## Zr6GaO in R-3
GGA-PBEsol results
volume: 19.0 Å³/atom

## MoZr₂Ti₂C₅ in R3m, #160, neutral Ti on the Zr site (site 1 of 2), 40-atom cell
HSE results
density of states within about 0.4 eV of the Fermi level: 0.171 states/eV per atom

## Cr₂Hf₃N₅(001) slab in I4/mmm, #139, 10.9 Å film
r2SCAN+rVV10 results
work function: 2.20 eV

## 4H-elemental silver(10-11) slab in P6₃/mmc, #194, 11.4 Å film
MS-PBEl results
calculated band gap: 0.00 eV
experiment: bulk Ag (phase not stated): band gap 0 eV (a metal, no gap)

## Mo₃B₂ in P4/mbm, #127, Cu replacing Mo (12-fold site), 1 in 18
r²SCAN results
lattice constant a: 5.986 Å
lattice constant c: 3.146 Å
mean distance from the doped site to its 12 nearest neighbours: 2.605 Å
change in volume per atom: -1.152 %

## Pb4S2SeTe in C2, neutral Pb-on-Te antisite, 32-atom cell
r2SCAN+rVV10 results
calculated gap between filled and empty levels: 0.000 eV

## B20 cobalt monosilicide, Sb replacing Co, 6.25% Sb
HSE results
calculated gap between filled and empty levels: 0.000 eV

## NiSbTe(110) slab in P2₁3, #198, 8.9 Å film
r²SCAN results
surface energy: 0.65 J/m2